Simulation summary

MACE-MPA-0 (machine-learned potential) gives N(i)⁰ in monoclinic Ba3LaO4 (C2/m, No. 12) (relative to the pure elements, supercell of 32 atoms) a defect formation enthalpy ΔHf of -0.5 eV. PET-OMat-S (machine-learned potential) gives the (101) surface of Ir5ZnAl4 (P4/mmm) (11.7 Å film) a surface energy of 2.5 J m⁻².